First-principles data

The (110) surface of Mn4FeNi5 (space group C2/m) (7.7 Å film) was studied in HSEsol, where its net moment equals 2.40 μB/atom.
Within HSE06, CrGa6La2 (space group Fm-3m) (remark: not the ground state) is found to have a net moment of 0.35 μB/atom.